Computed values

According to r2SCAN meta-GGA, ScTi2N3 (P-3m1) (remark: doubtful: two programs disagree under PBEsol) has a formation energy per atom of -2.04 eV per atom.
At the DFT-LDA level, Sr₃PtO₄ (I4/mmm, no. 139) (remark: doubtful: it includes the strain energy of another functional's geometry) shows a formation energy per atom of -2.65 eV per atom.
According to HSE06 hybrid DFT, LiCdAlS₃ (Cm, no. 8) has a formation energy per atom of -1.19 eV per atom.
According to HSE06 hybrid DFT, AlB₃N₄ (P4̄m2, no. 115) has a formation energy per atom of -1.10 eV per atom.
According to mBEEF, AgCu₂VSe₄ (P4̄2m, no. 111) has a formation energy per atom of -0.47 eV per atom.
According to vdW-DF, Fe₂PtPd (P4/mmm, no. 123) (remark: doubtful: it includes the strain energy of another functional's geometry) has a formation energy per atom of -0.15 eV per atom.
At the SOGGA level, TaNb₂C₂ (Immm, no. 71) shows a formation energy per atom of -0.65 eV per atom.
According to PET-OMAD-S (machine-learned potential), Cu₂Si (Immm, no. 71) has a formation energy per atom of -0.07 eV per atom.
According to DFT (PBEsol), Zr₂CN₄ (P3̄m1, no. 164) has a formation energy per atom of -1.22 eV per atom.
According to DFT-LDA, Ca₂ScC₃ (Immm, no. 71) has a formation energy per atom of 0.15 eV per atom.
At the r2SCAN+D3(BJ) level, AgH₂N (P4̄2₁m, no. 113) shows a formation energy per atom of 0.18 eV per atom.
According to rVV10, SnPbSeTe (P6₃mc, no. 186) has a formation energy per atom of -0.22 eV per atom.